Simulation summary

zinc oxide, missing Zn atom, charge -1, spin 1/2, about Cs symmetry, nucleus: Zn with 4 O at 1.89 to 2.02 Å, 5.18 Å from the atom with the most spin, mean of 2 alike by r2SCAN on HSE06 geometries => eQV_zz/h (⁶⁷Zn) -15.2 MHz, local spin population from Voronoi analysis 0.005 electrons